When the (110) surface of GeSe2 [I-42d] (12.9 Å film) is calculated with PET-OMat-S (machine-learned potential), the specific surface energy is 0.39 J/m^2.
We ran DFT (r2SCAN) on the (1 1 0) tetragonal Ru₂Co₃Si₅ surface [P4/mmm, #123] (4.1 Å thick film) (remark: doubtful: it includes the strain energy of another functional's geometry) and found that its specific surface energy is 1.40 J/m^2.
We ran PBE+D3(BJ) on the (0001) alpha-quartz GeO₂ surface [P3₂21, #154] (5.7 Å thick film) (remark: doubtful: it includes the strain energy of another functional's geometry) and found that its specific surface energy is 1.76 J/m^2.
We ran DFT (r2SCAN) on the (1 0 1) tetragonal LaMn₂Si₂ surface [I4/mmm, #139] (3.7 Å thick film) (remark: doubtful: it includes the strain energy of another functional's geometry) and found that its specific surface energy is 1.58 J/m^2.
We ran WC on the (0 1 0) orthorhombic ordered Ta₀.₅Nb₀.₅Bi surface [Imm2, #44] (5.8 Å thick film) (remark: doubtful: it includes the strain energy of another functional's geometry) and found that its specific surface energy is 1.04 J/m^2.
We ran DFT-PBE on the (010) surface of B4N3P [Cm] (6.8 Å film) (remark: doubtful: it includes the strain energy of another functional's geometry) and found that its specific surface energy is 0.36 J/m^2.
We ran DFT-PBE on the (010) surface of Al6As4SbP [Cm] (6.1 Å film) and found that its specific surface energy is 0.75 J/m^2.
We ran DFT (r2SCAN) on the (0 1 0) monoclinic Cd₂Zn₂Se₃Te surface [Cm, #8] (4.2 Å thick film) (remark: doubtful: it includes the strain energy of another functional's geometry) and found that its specific surface energy is 0.23 J/m^2.